Cu2BeO4 [Fd-3m] | r²SCAN | shear modulus of elasticity: 113 GPa | tensile modulus: 286 GPa
Mn₂LiCsP₂ [P4/nmm, no. 129] | r²SCAN+rVV10 | shear modulus of elasticity: 28 GPa | tensile modulus: 64 GPa